First-principles data

crystal; case; theory; remark; ionization energy without geometry relaxation [eV]; vertical electron affinity [eV]; EA (adiabatic) [eV]; anion VDE [eV]
gaseous GeCl2(OiPr); name: dichloro(isopropoxo)germanium; r2SCAN-D4//ωB97X-D3(BJ); not checked against measurements; 8.80; 2.27; 3.37; 4.14